Simulation summary

amorphous oxide with a metal composition of In:Ga:Zn = 4:1:1, In atom (with a share of the trapped electrons; neighbours O at 2.20, 2.21, 2.23 and 2.34 Å; nearest metal Ga at 2.82 Å; 4.95 Å from the defect) at an O vacancy holding one H (charge -1; as H on metal; the missing O was bonded to 2 In, 1 Ga and 1 Zn; nearest metals Zn at 2.0 Å, In at 2.2 Å, In at 2.3 Å, Ga at 2.5 Å and Ga at 3.3 Å) by r2SCAN (remark: a learned potential made the glass; it may ionize in a larger cell; metals trap two of the electrons, and in HSE06 such forms are almost never as stable as charge +1) → gain of s electrons in the atom's sphere (relative to the same atom without the defect) 0.09
amorphous oxide with a metal composition of In:Ga:Zn = 3:1:1, In atom (with a share of the trapped electrons; neighbours O at 2.08, 2.26 and 2.45 Å; H at 2.03 Å; nearest metal Ga at 2.71 Å; 1.5 Å from the defect) at an O vacancy with one H 2.7 Å away (charge -1; as H on metal; the missing O was bonded to 2 In and 1 Ga; the metals nearest to the vacant site are In at 1.5 Å, Ga at 1.7 Å, In at 2.9 Å, Zn at 3.2 Å and In at 3.3 Å) by r2SCAN (remark: a learned potential made the glass; metals trap two of the electrons, and in HSE06 such forms are almost never as stable as charge +1; includes a lasting rearrangement of the glass) → gain of s electrons in the atom's sphere (relative to the same atom without the defect) 0.17
amorphous oxide with a metal composition of In:Ga:Zn = 1:3:2, In atom (with a share of the trapped electrons; neighbours O at 2.09, 2.13 and 2.19 Å; nearest metal Zn at 2.59 Å; 1.83 Å from the defect) at an O vacancy (charge 0; the missing O was bonded to 2 In, 1 Ga and 1 Zn; nearest metals In at 1.8 Å, Zn at 1.9 Å, In at 2.3 Å, Zn at 3.2 Å and Ga at 3.2 Å) by r2SCAN (remark: a learned potential made the glass; includes a lasting rearrangement of the glass) → gain of s electrons in the atom's sphere (relative to the same atom without the defect) 0.18
In-Ga-O in the amorphous phase (In:Ga at. ratio 1:2), Ga atom (with a share of the trapped electrons; neighbours O at 1.83, 1.84 and 1.92 Å; nearest metal In at 2.54 Å; 3.7 Å from the defect) at interstitial H (charge -1; as a hydroxyl; nearest metals Ga at 2.4 Å, Ga at 2.4 Å, Ga at 2.5 Å, In at 2.6 Å and Ga at 3.1 Å) by r2SCAN (remark: a learned potential made the glass; metals trap two of the electrons, and in HSE06 such forms are almost never as stable as charge +1; includes a lasting rearrangement of the glass) → gain of s electrons in the atom's sphere (relative to the same atom without the defect) 0.06
amorphous In-Zn oxide (In:Zn = 1:2), In atom (with a share of the trapped electrons; neighbours O at 2.09, 2.11 and 2.13 Å; nearest metal Zn at 2.74 Å; 1.59 Å from the defect) at an O vacancy (charge 0; the missing O was bonded to 2 In and 1 Zn; nearest metals In at 1.6 Å, Zn at 1.6 Å, In at 2.1 Å, Zn at 2.9 Å and Zn at 3.2 Å) by r2SCAN (remark: a learned potential made the glass) → gain of s electrons in the atom's sphere (relative to the same atom without the defect) 0.11
In-Ga-O in the amorphous phase (In:Ga at. ratio 2:1), In atom (with a share of the trapped electrons; neighbours O at 2.10, 2.13, 2.17 and 2.24 Å; nearest metal In at 2.99 Å; 2.02 Å from the defect) at an O vacancy (charge 0; the missing O was bonded to 3 In; nearest metals In at 1.7 Å, In at 2.0 Å, In at 2.2 Å, In at 3.2 Å and In at 3.3 Å) by r2SCAN (remark: a learned potential made the glass) → gain of s electrons in the atom's sphere (relative to the same atom without the defect) 0.05
In-Zn-O in the amorphous phase (In:Zn at. ratio 1:5), Zn atom (with a share of the trapped electrons; neighbours O at 1.93 and 1.96 Å; nearest metal Zn at 2.51 Å; 1.59 Å from the defect) at an O vacancy with one H 2.7 Å away (charge -1; as H on metal; the missing O was bonded to 4 Zn; the metals nearest to the vacant site are Zn at 1.6 Å, Zn at 1.7 Å, Zn at 1.7 Å, Zn at 2.8 Å and Zn at 3.1 Å) by r2SCAN (remark: a learned potential made the glass; metals trap two of the electrons, and in HSE06 such forms are almost never as stable as charge +1) → gain of s electrons in the atom's sphere (relative to the same atom without the defect) 0.12
amorphous In-Ga-Zn oxide (In:Ga:Zn = 2:3:1), In atom (with a share of the trapped electrons; neighbours O at 2.13, 2.23, 2.24, 2.31 and 2.60 Å; nearest metal Ga at 2.76 Å; 2.87 Å from the defect) at an O vacancy holding one H (charge -1; as H on metal; the missing O was bonded to 2 In, 1 Ga and 1 Zn; nearest metals In at 2.1 Å, Zn at 2.1 Å, Ga at 2.3 Å, In at 2.9 Å and Ga at 3.4 Å) by r2SCAN (remark: a learned potential made the glass; it may ionize in a larger cell; metals trap two of the electrons, and in HSE06 such forms are almost never as stable as charge +1) → gain of s electrons in the atom's sphere (relative to the same atom without the defect) 0.10